Compound  Space group  Case  Theory  Remark  Result
clean TiN(100)  -  band of the Ti-N stretch of N bonded to Mo and five Ti (one mode per cell) at the reacting site after the step MoO2Cl2 → MoO2Cl* + Cl*, 1.2 nm² cell  DFT-PBEsol  the product may have lower forms  mean length of the stretching bonds 2.183 Å
the reaction H2* → 2 H* on Al-terminated γ-TiAl(110) precovered with 13.9 N per nm²  -  1.37 nm² cell  harmonic transition-state theory on rev-vdW-DF2  this method missed its lab check on clean surfaces' barriers; the surface itself rearranges; the layer rearranges into a lower form than its reference; an adsorbed state may be short-lived; the layer has a lower arrangement that the search missed; counts from the reactant's rearranged layer; the top may be too high, as its layer is in a higher form than the reactant's; may include a further rebuilding of the surface; a lower path may have been missed  log10 of the forward rate constant in s⁻¹ (200 °C) 7.6; log10 of the forward rate constant in s⁻¹ (300 °C) 8.5; log10 of the forward rate constant in s⁻¹ (400 °C) 9.0
cleavage of Hf-O in Hf(OH)3-OZr(OH)3 (cluster model for doped/mixed HfO2) by HCl, in water  -  3 further explicit waters, etchant at 1 mol/L, its parts already together, a path on which the metal first binds the new group  LC-ωPBE-D3(BJ)/SMD//B3LYP-D4  this method missed its lab check; the metal has fewer neighbors than in many solids, so may react far more easily than its film; the metal may hold too few waters; ωB97M-V's barriers on metals are below measured ones; forms with a further bridge, which can be much lower, were left out  Gibbs energy barrier at 25 °C (largest rise from the reactants or any minimum reached first) 57.8 kJ/mol; log10 of the Eyring rate per bond in s⁻¹ (25 °C, 1 mol/L of preassociated etchant) 2.7
scission of the germanium–oxygen bond in Ge(OH)F2-OSiH3 (a molecular model for the oxide of SiGe) by HF in water  -  3 further explicit waters, etchant at 1 mol/L, associative path  LC-ωPBE-D3(BJ)/SMD//B3LYP-D4  this method missed its lab check  Gibbs energy of the fourth transition state relative to the separated reactants (Ge-O breaks, 25 °C) 14.9 kJ/mol; Gibbs energy of the product complex relative to the separated reactants (25 °C) -1.5 kJ/mol
beta-gallium(III) oxide  C2/m  magnesium-magnesium pair (MgGa–MgGa), charge 0, spin 1, on the Ga site with 4 O at a mean 1.84 Å and the Ga site with 6 O at a mean 2.00 Å, about C1 symmetry, nucleus: O with 3 Ga at 1.86 to 2.00 Å, 2.48 Å from the atom with the most spin  DD-PBE0 on HSE06 geometries  -  isotropic ¹⁷O hyperfine coupling a -18.3 MHz; axial ¹⁷O hyperfine coupling b (A∥ = a + 2b) -12.6 MHz; quadrupole coupling eQVzz/h of ¹⁷O 3.08 MHz; net spin on the atom (in its Voronoi cell) 0.143 electrons
cubic yttria  Ia-3  iron replacing yttrium (FeY), charge -2, spin 3/2, on the Y site with 6 O at a mean 2.28 Å, about C1 symmetry, nucleus: O with 4 Y at 2.23 to 2.30 Å, 3.77 Å from the atom with the most spin  DFT-HSE06  -  principal ¹⁷O hyperfine value (smallest in size) 2.12 MHz; principal ¹⁷O hyperfine value (middle in size) 2.27 MHz; principal ¹⁷O hyperfine value (largest in size) 3.12 MHz; core-polarization part of the isotropic ¹⁷O hyperfine coupling -0.30 MHz
β-Si3N4(0001) with 6.0 NH2 and 6.0 NH per nm²  -  etch step (*N)2(*NH)SiCl + HCl(g) → (*N)(*NH)SiCl2 + *NH (HCl breaking the Si-N back bond (to *N)), 1.50 nm² cell  HSE06-D3(BJ)//r2SCAN+rVV10 with a ωB97M-V cluster correction  not checked against measurements  reaction energy (from the separated reactants to the product) 2.00 eV
clean (100) surface of germanium with buckled dimers in a p(2×2) arrangement  -  one impact of a neutral 25 eV Ar atom, incident along the normal, aimed at a point 0.1 Å from the highest Ge atom, on a line that passes 0.10 Å from Ge at the top and 1.87 Å from Ge 1.6 Å below the top, slab at 0 K, at the moment of the greatest force on the projectile  PBEsol on r2SCAN geometries  not checked against measurements; one trajectory, not a mean  potential energy (relative to the slab at rest and the projectile far away) 15.14 eV
COOH adsorbed on Ru(10-15) precovered with 1.2 dmpd per nm²  -  1.69 nm² cell, dmpd: 2,4-dimethylpentadienyl  optB88-vdW//rev-vdW-DF2  the same calculation in rev-vdW-DF2 missed its lab check on clean surfaces; the clean surface's cell may differ in width  change in adsorption energy from the clean surface (positive if weaker) 0.00 eV
α-cristobalite SiO2(101) with 4.9 single silanols per nm²  -  band of the antisymmetric C-H stretch of CH3 bonded to N (the lower in wavenumber of 2 such; one mode per cell) at the reacting site after the step O-HfCl3* + MeNH2 → O-HfCl2(NHMe)* + HCl (earlier: HfCl4 binds at O-H and loses Cl as HCl), 1.6 nm² cell  DFT-PBEsol  such values missed their lab check in r2SCAN+rVV10; another conformer than in r2SCAN+rVV10; the product may have lower forms  harmonic wavenumber 2999 cm-1
CsCl-type RuAl(110) / 4 atomic planes of rock-salt TiN(001) / CsCl-type RuAl(110) junction  -  listed from the bottom up, matched at 7:10:7 surface cells, strained by up to 0.9%, each crystal's close-packed rows turned from the last one's by 9° then 9°  DFT-r2SCAN  this method missed its lab check; an idealized interface; it has moments that may be an artifact; a lower structure may exist  work of adhesion (between the lower RuAl and the TiN) 2.17 J/m²
SiH2Cl2* → SiHCl2* + H* on Cl-precovered Ni/Si-terminated NiSi(111) (6.9 Cl/nm²)  -  1.16 nm² cell  harmonic transition-state theory on RPBE//rev-vdW-DF2  the layer rearranges into a higher form than its reference, and a lower one may exist  log10 of the backward rate constant in s⁻¹ (300 °C, per site at unit coverages) 9.5
CH3OH* dissociation into CH3* and OH* on Rh(211) with 2.8 preadsorbed CH2CHCH2 per nm²  -  1.07 nm² cell  harmonic transition-state theory on RPBE//rev-vdW-DF2  -  log10 of the backward rate constant in s⁻¹ (300 °C, per site at unit coverages) -3.2; log10 of the reaction probability per collision from the gas (300 °C, if the layer doesn't block it) -22.0
rutile germania  -  mercury replacing germanium (HgGe), charge +1, spin 1/2, about D2h symmetry, nucleus: O with 2 Ge at 1.83 Å and 1 Hg at 2.08 Å, 2.08 Å from the atom with the most spin, mean of 2 alike  DFT-HSE06  -  net p spin on the atom (in its PAW sphere) 0.205 electrons
cubic trinickel silicide  Pm-3m  argon in an interstitial position (Ar_i), most stable site, Ar takes a site of Si and pushes that atom out, Ar next to 11 Ni and 1 Si, one Si atom moved from its own site to a site of Ni, host Ni displaced off the lattice sites  DFT-r2SCAN  rough, from a coarse k-mesh  relaxation volume 30.9 Å³
Si-O bond of Si(OH)2-O in the Si(OH)2O(SiH2O)4 ring broken by aqueous H3PO4 plus H3O⁺, as a cluster model of SiO2  -  3 further explicit waters, etchant at 1 mol/L, its parts already together, associative path  B3LYP-D4/C-PCM  this method missed its lab check  Gibbs energy rise at 25 °C (between the two points that set ωB97M-V's barrier) 55.6 kJ/mol